Calculated properties

Task: estimate the r2SCAN+rVV10 result for the 2-cation-layer unsupported (010) slab of polar Pmn2_1 HfO<sub>2</sub> (indexed on a 3.4 × 5.1 × 3.8 Å cell, bare) (remark: not checked against measurements).
Answer: layer-resolved ECoN averaged over both slab faces, cation layer 1 from the surface 4.7

Q: What does r2SCAN+rVV10 give for an unsupported 8-cation-layer (011) slab cleaved from ferroelectric o-ZrO<sub>2</sub> (Pca21) (polar axis c, with 3 H2O taken up on each face and 1 × (H⁺ taken off on the positive face and H⁺ added on the negative face) per 38 Å² cell) (remark: not checked against measurements)?
A: The ECoN in cation layer 1 (numbered from the positive face of the polarization) is 6.3, the ECoN in cation layer 2 (numbered from the positive face of the polarization) is 6.9, the ECoN in cation layer 3 (numbered from the positive face of the polarization) is 6.8, the ECoN in cation layer 4 (numbered from the positive face of the polarization) is 6.7, the ECoN in cation layer 5 (numbered from the positive face of the polarization) is 6.7 and the ECoN in cation layer 6 (numbered from the positive face of the polarization) is 6.7.

Task: estimate the r2SCAN+rVV10 result for an unsupported 5-cation-layer (111) slab cleaved from ferroelectric o-Hf<sub>0.5</sub>Zr<sub>0.5</sub>O<sub>2</sub> (Pca21) (polar axis c, Hf and Zr in alternate planes, with 1 × (O added as a peroxide) on each face per 45 Å² cell) (remark: not checked against measurements).
Answer: ECoN in cation layer 1 (numbered from the positive face of the polarization) 6.2, ECoN in cation layer 2 (numbered from the positive face of the polarization) 6.6, ECoN in cation layer 3 (numbered from the positive face of the polarization) 6.6, ECoN in cation layer 4 (numbered from the positive face of the polarization) 6.6 and ECoN in cation layer 5 (numbered from the positive face of the polarization) 6.1